Computed values

optB88-vdW//rev-vdW-DF2 run on decomposition of SiClI3* into SiI3* and Cl* over the Mo/Si-terminated (110) facet of MoSi2 in its tetragonal phase (remark: not checked against measurements) finished: reaction energy (each species adsorbed separately) = -0.49 eV
optB88-vdW//rev-vdW-DF2 run on reaction C2H4* → 2 CH2* on Al-terminated D023-ZrAl3(110) (remark: not checked against measurements) finished: reaction energy (each species adsorbed separately) = -0.62 eV